Calculated properties

r²SCAN run on Ge in Si(001) under +3.5% strain exposed to As at Δμ_As = −0.32 eV finished: surface formation energy = 0.865 J/m2, clearing potential Δμ_clear = -0.894 eV, average surface stress τ_avg = 2.03 N/m, separation from the nearest phase boundary = 0.49 eV
r²SCAN run on B in Ge(001) under Br at Δμ = −0.05 eV finished: surface formation energy = 0.273 J/m2, clearing potential Δμ_clear = -0.854 eV, separation from the nearest phase boundary = 0.76 eV, energy of the segregated relative to the unsegregated state = 0.314 eV
r²SCAN run on Si in Ge(001) at −1.5% strain under Sb at Δμ = −0.04 eV finished: surface formation energy = 0.272 J/m2, clearing potential Δμ_clear = -0.808 eV, average surface stress τ_avg = 0.0145 N/m, separation from the nearest phase boundary = 0.77 eV, energy of the segregated relative to the unsegregated state = 0.0431 eV